## WC [P-6m2], B trapped at a vacancy of W, B next to 2 C
r2SCAN results
shortest B-C interatomic distance: 1.55 Å
B–vacancy distance (vacancy on the nearest ideal W site): 1.39 Å